We ran r2SCAN on Bi3TeBr7 in P3m1 and found that its r2SCAN-calculated gap in the absence of spin-orbit effects is 2.37 eV. When Na2SrCaCl6 in R3, #146 is calculated with r2SCAN, the r2SCAN-calculated gap in the absence of spin-orbit effects is 6.25 eV. We ran r2SCAN on PbYSbI2 in P3m1 and found that its r2SCAN-calculated gap in the absence of spin-orbit effects is 1.31 eV. We ran r2SCAN on C8H9N3S in P21 and found that its r2SCAN-calculated gap in the absence of spin-orbit effects is 3.72 eV. When N2SeS2O2 in C2/c, #15 is calculated with r2SCAN, the r2SCAN-calculated gap in the absence of spin-orbit effects is 1.66 eV. When C26H40P2 in P-1 is calculated with r2SCAN, the r2SCAN-calculated gap in the absence of spin-orbit effects is 3.63 eV. We ran r2SCAN on Y3SBr7 in P3m1, #156 and found that its r2SCAN-calculated gap in the absence of spin-orbit effects is 3.62 eV. We ran r2SCAN on MgZn2TeO6 in C2/c, #15 and found that its r2SCAN-calculated gap in the absence of spin-orbit effects is 2.65 eV.